DFT results

Calculations on Be6 Hg2 Mg1 Te12 Zn3 in Cm with HSEsol (remark: doubtful) yield an effective mass of electrons of 0.36 mₑ.

With BEEF-vdW, we obtain for S1 Se1 Sr6 Te4 in C2/m (remark: doubtful) an effective mass of electrons of 0.40 mₑ.

With WC, we obtain for As2 K5 Li1 in R-3m an effective mass of electrons of 0.13 mₑ.

With mTASK, we obtain for Cd1 Hg1 Se4 Zn2 in Pm an effective mass of electrons of 0.14 mₑ.

Calculations on Al3 As2 Ga1 Sb2 in Amm2 with DFT-PBEsol yield an effective mass of electrons of 0.08 mₑ.

With DFT-HSE06, we obtain for PbGeSn2Se3Te in Amm2 an effective mass of electrons of 0.23 mₑ.

With rev-vdW-DF2, we obtain for Ga6 S1 Se1 Te4 in Cm an effective mass of electrons of 0.27 mₑ.

Calculations on Ba2 O1 S5 in C2 with DFT-r2SCAN (remark: doubtful: two programs disagree under PBEsol) yield an effective mass of electrons of 0.97 mₑ.

With DFT-r2SCAN, we obtain for Ca2 Cs1 H6 Rb1 in Fm-3m an effective mass of electrons of 0.49 mₑ.

Calculations on As1 In2 N8 P1 Zn4 in Pm with mBEEF yield an effective mass of electrons of 0.20 mₑ.

With rVV10, we obtain for Mg1 O3 Sn2 in Pmmn an effective mass of electrons of 0.40 mₑ.

With DFT-r2SCAN, we obtain for MgCu2SiTe3S in Pc an effective mass of electrons of 0.43 mₑ.